At the DFT-r2SCAN level, H at an interstitial site in cubic boron monoarsenide (q = -1) shows a 4th to 6th shortest H–As interatomic distance of 2.51 Å and a radial spring constant between hydrogen and the 4th to 6th closest arsenic atoms of 0.7 eV/Å².